Calculations on B_i in Ta3N5 (Cmcm) (μi = μi(pure element) for every species) with r2SCAN with HSE06 band edges (remark: a lower state may be missing; not checked against measurements) yield a formation energy with Fermi level in mid gap of -1.73 eV and a most stable charge with Fermi level in mid gap of 3 e. With ωB97M-V//ωB97X-D3(BJ), we obtain for gaseous MoCl2(CO)2⁺ (cation of: dicarbonyldichloromolybdenum) a ground-state spin multiplicity of 2. With ωB97X-D3(BJ), we obtain for gaseous CoCl(NH2)⁺ (quintet, cation of: amidochlorocobalt) (remark: a ground state's spin is unsure) a zero-point energy of 0.678 eV, a lowest harmonic wavenumber of 42 cm-1 and a highest harmonic wavenumber of 3544 cm-1. Calculations on a nearest-neighbor N_Si–F_i pair in diamond cubic Si (charge 0, C1 but nearly Cs symmetry, local vibrational mode: the 2nd highest of 3) with r2SCAN meta-GGA yield a harmonic wavenumber of 689 cm-1, a harmonic wavenumber (64-site cell, one k-point) of 678 cm-1 and a harmonic wavenumber (¹⁵N in place of ¹⁴N at the defect's N) of 671 cm-1. With r2SCAN + spin-orbit coupling, we obtain for YNi3Ga2 (P6/mmm) (relaxed using the r2SCAN functional) a mean Fermi velocity of 4.88 ×10⁵ m/s. With r2SCAN meta-GGA, we obtain for an In atom (bonded to 6 O; 3.89 Å from the defect) at an O vacancy (charge +2; the missing O was bonded to 2 In and 1 Zn; nearest metals In at 2.1 Å, Zn at 2.2 Å, In at 2.6 Å, In at 3.3 Å and In at 3.4 Å) in amorphous In-Ga-Zn-O (In:Ga:Zn = 10:1:1) (remark: not checked against measurements; a learned potential made the glass; without the cell's charged background, about 0.2 eV higher per unit of positive charge; with the core hole its sign may differ) an initial-state In 1s binding-energy shift (relative to its element's mean in the defect-free film) of 0.28 eV and an initial-state In 1s binding-energy shift (relative to the same atom without the defect) of 0.10 eV. Calculations on HfO2:Al (Pca2₁, 6.25% cation-site substitution, 1.56% of O sites vacant for charge balance) ((111) film, -1% biaxial strain, Hf30Al2O63 SQS cell, homogeneous polarization switching via the tetragonal phase) with r2SCAN+rVV10 (remark: the tetragonal structure is distorted) yield a mean travel of the anions relative to the cations of 0.477 Å and an effective charge of an anion over its travel of -1.95 e. Calculations on gas-phase ligand exchange between NiCl2 and Si2H6 to form NiHCl and SiH3SiH2Cl with transition-state theory with Eckart tunneling on PBE0-D3(BJ)//ωB97X-D3(BJ) (remark: not checked against measurements) yield a log10 of the rate constant in cm³ molecule⁻¹ s⁻¹ (100 °C, high-pressure limit) of -17.8, a log10 of the rate constant in cm³ molecule⁻¹ s⁻¹ (200 °C, high-pressure limit) of -16.9, a log10 of the rate constant in cm³ molecule⁻¹ s⁻¹ (300 °C, high-pressure limit) of -16.3 and a log10 of the rate constant in cm³ molecule⁻¹ s⁻¹ (400 °C, high-pressure limit) of -15.9. Calculations on the reaction Ir(EtCp)* → Ir(cyclo[C(CHCH3)CHCHCHCH])* + H* on Si-terminated IrSi(011) (axes b < a < c) with harmonic transition-state theory on rev-vdW-DF2 (remark: this method missed its lab check on barriers; the barrier may be too low, as DFT didn't follow the whole path) yield a log10 of the forward rate constant in s⁻¹ (200 °C) of 5.3, a log10 of the forward rate constant in s⁻¹ (300 °C) of 6.6, a log10 of the forward rate constant in s⁻¹ (400 °C) of 7.6 and a log10 of the backward rate constant in s⁻¹ (300 °C, per site at unit coverages) of 3.8. With ωB97X-D3(BJ), we obtain for gaseous Pt(CH2CHCH2)2 a dipole moment of 0.32 D. With HSE06-D3(BJ)//r2SCAN+rVV10, we obtain for MoO2Cl2 adsorbed on a full inhibitor layer of benzotriazole (bound by benzotriazole + OH* → C6H4N3* + H2O; 3.6 per nm²) on non-crystalline Al2O3 with 7.2 surface OH groups per square nanometer (cell footprint 1.11 nm²) (remark: not checked against measurements; one patch of a glass that a learned potential made; the slab has a lower form) a molecular adsorption energy (negative if bound) of -0.60 eV. With CCSD(T)//ωB97X-D3(BJ), we obtain for the dissociation of gaseous Sn(NH2) into Sn and NH2 (remark: not checked against measurements; an atom's spin-orbit lowering may be too small) a bond dissociation energy at 0 K of 3.01 eV. Calculations on the reaction Ru(EtCp)* + H2 → RuH(EtCp)* + H* (with that H on an atom that held the fragment) on amorphous Ta2O5 with 4.7 OH per nm², carrying the product of O-H* + Ru(EtCp)2 → O-Ru(EtCp)* + EtCpH (1.27 nm² cell, gas at 10 Pa) with transition-state theory on rev-vdW-DF2//r2SCAN+rVV10 (remark: not checked against measurements; one patch of a glass that a learned potential made; the slab has a lower form) yield a log10 of the reverse rate constant in s⁻¹ (250 °C) of 8.7. Calculations on a Ga atom (bonded to 4 O; 2.57 Å from the defect) at an O vacancy (charge +2; the missing O was bonded to 2 Ga and 1 Zn; nearest metals Zn at 1.6 Å, Ga at 2.3 Å, Ga at 2.3 Å, Ga at 2.6 Å and Ga at 3.2 Å) in a-InGaZnO4 with r2SCAN meta-GGA (remark: not checked against measurements; a learned potential made the glass; without the cell's charged background, about 0.2 eV higher per unit of positive charge; with the core hole its sign may differ) yield an initial-state Ga 1s binding-energy shift (relative to its element's mean in the defect-free film) of 0.27 eV and an initial-state Ga 1s binding-energy shift (relative to the same atom without the defect) of 0.04 eV. Calculations on an In atom (neighbours O at 2.02, 2.05, 2.12 and 2.15 Å; nearest metal Zn at 3.14 Å; 3.97 Å from the defect) at an O vacancy holding one H (charge 0; as H on metal; the missing O was bonded to 2 Ga and 1 Zn; nearest metals Ga at 1.9 Å, Zn at 2.5 Å, Ga at 2.7 Å, Zn at 3.1 Å and Zn at 3.2 Å) in amorphous In-Ga-Zn-O (In:Ga:Zn = 1:1:2) with LAK on r2SCAN geometries (remark: not checked against measurements; a learned potential made the glass; the isotropic part lacks core polarization; this form is never the stable one in HSE06) yield an isotropic ¹¹⁵In hyperfine coupling of 33.0 MHz, a principal ¹¹⁵In hyperfine value (smallest in size) of 31.2 MHz, a principal ¹¹⁵In hyperfine value (middle in size) of 31.9 MHz and a principal ¹¹⁵In hyperfine value (largest in size) of 35.9 MHz. Calculations on HI on an a-HfO2 surface with an OH density of 6.7 nm⁻² (adsorbed without dissociation, 0.84/nm²) with r2SCAN+rVV10 (remark: one small patch, and a learned potential made the glass; at best metastable, as a reacted form is lower in r2SCAN+rVV10) yield a shortest nonbonded distance from adsorbate I to surface Hf of 3.85 Å and a largest change in I-H bond length on adsorption of 0.010 Å.